Computed values

When Mn3Co6Al2Sb (P-3m1) is calculated with DFT-PBE, the heat of formation is -0.3 eV/atom.
We ran DFT-r2SCAN on Mo4AlS8 (F-43m) (remark: doubtful: the average over energy may be far from the value at the Fermi level itself, and can even change the other way) and found that its DOS near E<sub>F</sub> (about ±0.4 eV) is 0.334 states/eV per atom and its spin polarisation in the vicinity of the Fermi level is -45.88 %.